reaction Rh(Me-amd)(CO)2* → Rh(Me-amd)(CO)* + CO* on Rh(111) precovered with 15.9 Zn per nm², 1.57 nm² cell, Me-amd: N,N'-dimethylacetamidinate
functional: harmonic transition-state theory on optB88-vdW//rev-vdW-DF2
remark: the same calculation in rev-vdW-DF2 missed its lab check on clean surfaces' barriers; the barrier may be too high, as the path starts above the reactants' lowest state; may be too fast, as any rise to the separated fragments isn't counted
base-10 logarithm of the forward reaction rate constant in s⁻¹ at 200 °C: 4.0
base-10 logarithm of the forward reaction rate constant in s⁻¹ at 300 °C: 5.6
base-10 logarithm of the forward reaction rate constant in s⁻¹ at 400 °C: 6.8
log10 of the probability of reaction per surface impingement from the gas at 300 °C: -1.0

the reaction CH3CH2I* → CH3CHI* + H* on Ru(0001) precovered with 5.9 Cl per nm², 1.02 nm² cell
functional: harmonic transition-state theory on optB88-vdW//rev-vdW-DF2
remark: the same calculation in rev-vdW-DF2 missed its lab check on clean surfaces' barriers; the barrier may be too high, as the path starts above the reactants' lowest state
base-10 logarithm of the forward reaction rate constant in s⁻¹ at 200 °C: 2.6
base-10 logarithm of the forward reaction rate constant in s⁻¹ at 300 °C: 4.3
base-10 logarithm of the forward reaction rate constant in s⁻¹ at 400 °C: 5.5
log10(k_rev/s⁻¹) at 300 °C, per site at unit coverages: 7.6

reaction Al(C2H5)* → Al* + C2H5* on Al-terminated NiAl(100)
functional: harmonic transition-state theory on r2SCAN+rVV10//rev-vdW-DF2
remark: the same calculation in rev-vdW-DF2 missed its lab check on barriers; the barrier may be too low, as DFT didn't follow the whole path
base-10 logarithm of the forward reaction rate constant in s⁻¹ at 200 °C: 4.9
base-10 logarithm of the forward reaction rate constant in s⁻¹ at 300 °C: 6.1
base-10 logarithm of the forward reaction rate constant in s⁻¹ at 400 °C: 7.0
log10(k_rev/s⁻¹) at 300 °C, per site at unit coverages: 3.5

Al(CH3CH(CH2)CH3)(acac)* → Al(acac)* + CH3CH(CH2)CH3* on the Al/Ru-terminated RuAl(110) surface, acac: acetylacetonate
functional: harmonic transition-state theory on optB88-vdW//rev-vdW-DF2
remark: the same calculation in rev-vdW-DF2 missed its lab check on barriers
base-10 logarithm of the forward reaction rate constant in s⁻¹ at 200 °C: 2.5
base-10 logarithm of the forward reaction rate constant in s⁻¹ at 300 °C: 4.6
base-10 logarithm of the forward reaction rate constant in s⁻¹ at 400 °C: 6.1
log10(k_rev/s⁻¹) at 300 °C, per site at unit coverages: 5.0

HCOOH* dissociation to CHOH* + O* on N(CH3)2/Mo(110) with 2.7 N(CH3)2 species/nm², simulation cell of 1.12 nm² in the surface plane
functional: harmonic transition-state theory on optB88-vdW//rev-vdW-DF2
remark: the same calculation in rev-vdW-DF2 missed its lab check on clean surfaces' barriers; the barrier may be too high, as the path starts above the reactants' lowest state
base-10 logarithm of the forward reaction rate constant in s⁻¹ at 200 °C: 10.3
base-10 logarithm of the forward reaction rate constant in s⁻¹ at 300 °C: 10.9
base-10 logarithm of the forward reaction rate constant in s⁻¹ at 400 °C: 11.3
log10(k_rev/s⁻¹) at 300 °C, per site at unit coverages: -1.3

the reaction PH2* → PH* + H* on Al/Cu-terminated η2-CuAl(001) (axes b < c < a)
functional: harmonic transition-state theory on r2SCAN+rVV10//rev-vdW-DF2
remark: the same calculation in rev-vdW-DF2 missed its lab check on barriers
base-10 logarithm of the forward reaction rate constant in s⁻¹ at 200 °C: 2.9
base-10 logarithm of the forward reaction rate constant in s⁻¹ at 300 °C: 4.7
base-10 logarithm of the forward reaction rate constant in s⁻¹ at 400 °C: 5.9
log10(k_rev/s⁻¹) at 300 °C, per site at unit coverages: 4.1

splitting of surface-bound AlF3 into adsorbed AlF2 and one fluorine adatom on the aluminum-terminated (110) face of Al3Ta precovered with 8.6 carbon atoms per square nanometer, simulation cell of 1.4 nm² in the surface plane
functional: harmonic transition-state theory on r2SCAN+rVV10//rev-vdW-DF2
remark: the same calculation in rev-vdW-DF2 missed its lab check on clean surfaces' barriers; the surface itself rearranges; the layer rearranges into a lower form than its reference; the layer has a lower arrangement that the search missed; counts from the reactant's rearranged layer; the top may be too high, as its layer is in a higher form than the reactant's; may include a further rebuilding of the surface
base-10 logarithm of the forward reaction rate constant in s⁻¹ at 200 °C: 9.3
base-10 logarithm of the forward reaction rate constant in s⁻¹ at 300 °C: 10.0
base-10 logarithm of the forward reaction rate constant in s⁻¹ at 400 °C: 10.6

reaction Ir(cod)(Cp)* → Ir(cyclo[CCH2CH2CHCHCH2CH2CH])(Cp)* + H* on Ir(211) precovered with 1.6 (Cp) per nm², 1.82 nm² cell, cod: 1,5-cyclooctadiene
functional: harmonic transition-state theory on rev-vdW-DF2
remark: this method missed its lab check on clean surfaces' barriers; an adsorbate's ring lies on the surface, and has nearly left its metal; the barrier may be far too high, as the path may not begin at the reactant's lowest pose; may be too fast, as any rise to the separated fragments isn't counted
base-10 logarithm of the forward reaction rate constant in s⁻¹ at 200 °C: 6.5
base-10 logarithm of the forward reaction rate constant in s⁻¹ at 300 °C: 7.6
base-10 logarithm of the forward reaction rate constant in s⁻¹ at 400 °C: 8.5